Computed values

- Ca₂MgPt₄Ge₃ in P-4m2: PET-OMat-S (machine-learned potential) Hill shear modulus 22.28 GPa, isotropic Young's modulus in the Voigt–Reuss–Hill (VRH) scheme 62.08 GPa, C11 116.3 GPa, C12 67.83 GPa, C13 97.37 GPa, C33 156.9 GPa
- Mo₃Ga₄ in Immm, at the lattice parameters of Nb₃Ga₄: GGA-PBEsol ⟨d_NN⟩ 2.509 Å, average distance from the Mo site to its first coordination shell 2.834 Å
- Pt₄Si₅ in I4/mmm: optB88-vdW density of states within about 0.2 eV of the Fermi energy 0.484 states/eV per atom
- Ba₂BiTaO₆ in Amm2: GGA-PBEsol atomic volume 16.6 Å3/atom
- VCo₃B₂ in P6/mmm: GGA-PBEsol density of states within about 0.2 eV of the Fermi energy 0.790 states/eV per atom, Hill shear modulus 157.2 GPa, isotropic Young's modulus in the Voigt–Reuss–Hill (VRH) scheme 397.6 GPa, C11 459.0 GPa, C12 144.2 GPa, C13 222.9 GPa
- Ta₄Nb₃ in P6/mmm: PET-MAD-S 1.6 (machine-learned potential) Hill shear modulus 56.92 GPa, isotropic Young's modulus in the Voigt–Reuss–Hill (VRH) scheme 152.0 GPa, C11 244.0 GPa, C12 107.0 GPa, C13 104.4 GPa, C33 269.1 GPa
- Ru₂Cu₇Al₃ in I-4m2, biaxially strained by +2% in the (001) plane: PET-OMat-S (machine-learned potential) atomic volume 12.8 Å3/atom
- SrZrSO₆ in P312: DD-r²SCANH computed bandgap 5.31 eV
- Sn₄ZnSe₂Te₃ in R3m: HSE06 computed bandgap 0.39 eV
- Ta₂Mn in I4/mmm: HSE06 density of states within about 0.2 eV of the Fermi energy 0.260 states/eV per atom, mean carrier speed at the Fermi energy 7.755 10⁵ m/s, Hill shear modulus 137.1 GPa, isotropic Young's modulus in the Voigt–Reuss–Hill (VRH) scheme 344.8 GPa, C11 452.5 GPa, C12 111.2 GPa
- CdGeP₂ (cadmium germanium phosphide) in P-4m2: r²SCAN0 (remark: doubtful) computed minimum direct band gap 1.271 eV [measured: CdGeP2 (I-42d): band gap = 1.8 eV (0 K)]
- BaHfSn₂O₆ in P4mm: HSE06 (remark: doubtful: it includes the strain energy of another functional's geometry) E_f -2.41 eV per atom
- IrAsO4 in C2/c: MACE-MPA-0 (machine-learned potential) (remark: without LO-TO splitting) highest-frequency Γ mode without LO–TO splitting 689 cm^-1
- TaCo₄Al₅ in P4/mmm, biaxially strained by +1% in the (001) plane: r²SCAN a-axis lattice constant 2.856 Å, cell length c 15.24 Å, density 7.370 g cm⁻³, ⟨d_NN⟩ 2.495 Å, distance from aluminum to the closest atom in its first coordination shell 2.452 Å, d_max from Al to its first coordination shell 2.463 Å
- WAlS₄ in Cmmm: RPA@r²SCAN E_f -0.74 eV per atom
- ordered Mg₀.₂₅Zn₀.₇₅Te in P-43m: GGA-PBEsol C44 25.82 GPa, Poisson's ratio from the Hill-averaged bulk and shear moduli 0.315, polycrystalline P-wave velocity 3.724 km s⁻¹, aggregate shear-wave velocity V_S 1.935 km s⁻¹, Debye temperature from elastic constants 209.3 K
- HfTiC in R3m: WC computed bandgap 0.00 eV
- ordered VSi₀.₅Ge₀.₅ in Pmc2₁: PET-OMat-S (machine-learned potential) compression modulus 158 GPa
- CoNi₃Se₂S₂ in Cmm2: LDA total magnetic moment per atom 0.19 μB/atom
- ordered Pt₂AgIn₀.₅Ga₀.₅ in P4/mmm: BEEF-vdW density of states within about 0.4 eV of the Fermi energy 0.298 states/eV per atom
- C₄HN₅ in P2₁/c, +2.4% (010) biaxial strain, out-of-plane dimension fixed: r²SCAN+D3(BJ) computed bandgap 4.37 eV
- Pb₃STe₂ in P-3m1: HSE06 computed bandgap 0.99 eV
- CTe₂ (carbon ditelluride) in Cmce, pressurized to 2 GPa: rVV10 density of states within about 0.2 eV of the Fermi energy 0.122 states/eV per atom, enthalpy with the P42/mnm phase taken as zero -76.58 meV per atom
- Ti₃CrCN in Amm2: r²SCAN total magnetic moment per atom 0.13 μB/atom